Task: estimate the r²SCAN ΔSCF result for a Zn atom (neighbours O at 1.89, 1.98, 2.01 and 2.48 Å; nearest metal Ga at 2.90 Å; 3.95 Å from the defect) at interstitial H (charge +1; as a hydroxyl; nearest metals Ga at 2.4 Å, Zn at 2.6 Å, Zn at 2.6 Å, Ga at 2.8 Å and Zn at 3.1 Å) in amorphous indium gallium zinc oxide with an atomic ratio of In:Ga:Zn = 1:3:6 (remark: not checked against measurements; a learned potential made the glass; without the cell's charged background, about 0.2 eV higher per unit of positive charge).
Answer: core-level Zn 2p binding-energy shift (relative to its element's mean in the defect-free film) 1.01 eV

Q: What does r²SCAN ΔSCF give for a Zn atom (neighbours O at 1.92, 2.06 and 2.28 Å; H at 1.55 Å; nearest metal Zn at 3.26 Å; 1.55 Å from the defect) at interstitial H (charge -1; as H on metal; nearest metals Zn at 1.6 Å, Ga at 2.9 Å, Zn at 3.0 Å, Zn at 3.2 Å and Ga at 3.4 Å) in amorphous GaZnO_x (Ga/Zn = 1/2) (remark: not checked against measurements; a learned potential made the glass; usually not the lowest form at this charge; without the cell's charged background, about 0.2 eV higher per unit of positive charge)?
A: The core-level Zn 2p binding-energy shift (relative to its element's mean in the defect-free film) is -0.33 eV.

Q: What does r²SCAN ΔSCF give for a Zn atom (neighbours O at 1.92, 1.94, 2.00 and 2.07 Å; nearest metal Zn at 2.95 Å) in amorphous InZnO_x (In/Zn = 2/1) (pristine, quenched model 3) (remark: not checked against measurements; a learned potential made the glass)?
A: The core-level Zn 2p binding-energy shift (relative to its element's mean in the defect-free film) is 0.14 eV.

Task: estimate the HSE06 ΔSCF on r²SCAN geometries result for a Zn atom (with a share of the trapped electrons; neighbours O at 1.87 Å; nearest metal Zn at 2.45 Å; 3.75 Å from the defect) at an O vacancy holding one H (charge -1; as H on metal; the missing O was bonded to 2 Ga and 1 Zn; nearest metals Ga at 1.6 Å, Zn at 2.0 Å, Ga at 2.9 Å, Zn at 3.0 Å and Zn at 3.3 Å) in amorphous Ga-Zn oxide (Ga:Zn = 1:5) (remark: not checked against measurements; a learned potential made the glass; metals trap two of the electrons, and in HSE06 such forms are almost never as stable as charge +1; without the cell's charged background, about 0.2 eV higher per unit of positive charge).
Answer: core-level Zn 2p binding-energy shift (relative to its element's mean in the defect-free film) 0.23 eV